[PBE+D3(BJ)] RbIF2 (R-3m): hole mass (harmonic mean over directions) = 2.197 m_e
[PBEsol] zinc-blende ZnS, +2.4% biaxial strain in (001), no Poisson relaxation: hole mass (harmonic mean over directions) = 0.346 m_e, energy relative to the unstrained cell = 10.56 meV/atom, mean in-plane stress, positive in tension = 3.733 GPa; vs lab value: unstrained ZnS (zincblende, F-43m): hole mass 0.59 m_e (300 K)
[GLLB-SC] monoclinic zinc metasilicate (C2/m), under uniaxial strain of -2.25% in the [010] direction (remark: doubtful): hole mass (harmonic mean over directions) = 1.378 m_e
[WC] LiH2OCl (Cmcm), +1.5% biaxial strain in the (100) plane (remark: doubtful): hole mass (harmonic mean over directions) = 1.465 m_e
[PBEsol] Cd6S5Se (P3m1): hole mass (harmonic mean over directions) = 0.324 m_e, shear modulus (Hill average) = 17.23 GPa, Young's modulus (Hill average) = 47.16 GPa, elastic constant C11 = 84.91 GPa, elastic constant C12 = 51.12 GPa
[r²SCAN] MoSeTe (P-6m2), +2.25% biaxial strain in the (0001) plane, other dimensions held: hole mass (harmonic mean over directions) = 0.861 m_e
[LAK] tetragonal Ba3HfSn2O9 (P4/mmm): hole mass (harmonic mean over directions) = 1.548 m_e
[GLLB-SC] orthorhombic ordered Ge0.25Si0.75O2 (Cmmm), +1.6% (001) biaxial strain: hole mass (harmonic mean over directions) = 1.413 m_e